DFT results

According to r2SCAN+rVV10, Mg-doped layered hexagonal ZnO (33.3% of cation sites, layers held flat) (stress-free, one quasi-random Zn32Mg16O48 cell) has an average Bader charge of Zn of 1.30 e, an average Bader charge of Mg of 1.74 e and an average Bader charge of O of -1.45 e.

According to optB88-vdW//rev-vdW-DF2, NH2NH on Ir(111) with 1.2 preadsorbed MeCp ligands per nm² (1.61 nm² cell) (remark: the same calculation in rev-vdW-DF2 missed its lab check on clean surfaces) has a formation energy relative to NH3(g) and H2(g) of 0.73 eV.

According to ωB97M-V/SMD//B3LYP-D4 with no outer waters, the monocation [Hg(NH3)(OH)(H2O)2]⁺ in water solution (distorted seesaw, singlet) has a highest occupied orbital eigenvalue ε_H of -10.873 eV, an E(LUMO) (may correspond to a diffuse state) of 0.260 eV, an implicit-solvent free energy of solvation of -362.9 kJ/mol and a dipole moment (origin at the center of mass) of 13.77 D.

According to HSE06, In vacancy with added H near the amorphous Al2O3/amorphous In3GaZn2O8 interface (2.3 Å into the amorphous In3GaZn2O8 from interface 1) (remark: one site in one model; includes a wider rearrangement of the stack; not checked against measurements) has a H binding energy at fixed charge state q = -1 (free-atom reference, positive = bound) of 3.78 eV.